* Sr2Pb6La4V5S22 (space group #2), element: S: r2SCAN, with a core hole mean S 2p3/2 core-level binding energy from core-hole calculations 160.64 eV, site-to-site spread in S 2p3/2 binding energy (max − min) 1.17 eV